Calculated properties

a collision-limit estimate on PBE0-D3(BJ) gives the gas-phase reaction Zr(iBu)Cl3 → ZrCl3 + iBu (remark: not checked against measurements) an upper bound on log10(k∞/s⁻¹) at 200 °C of -10.8, an upper bound on log10(k∞/s⁻¹) at 300 °C of -5.4 and an upper bound on log10(k∞/s⁻¹) at 400 °C of -1.7.

r2SCAN+rVV10 gives the reaction [C6H6N]* + Ru(tmm)(CO)3 → [C6H6N]Ru(tmm)(CO)2* + CO (Ru(tmm)(CO)3 = tricarbonyl(trimethylenemethane)ruthenium) at a full inhibitor layer of aniline (bound by aniline + OH* → C6H6N* + H2O; 2.7 per nm²) on OH-terminated amorphous TiO₂ (4.1 OH nm⁻²) (1.46 nm² cell) (remark: not checked against measurements; an unconfirmed saddle; one patch of a glass that a learned potential made) a transition-state level, with the zero of energy at the separated reactants of 1.10 eV and a transition-state energy relative to the adsorbed state of 2.02 eV.